compound; system; theory; shortest interfacial Al-Cu bond, adsorbate Al to substrate Cu [angstrom]
AlMe adsorbed on bare Cu(111); adsorbed without dissociation, 1.14/nm²; RPBE; 2.45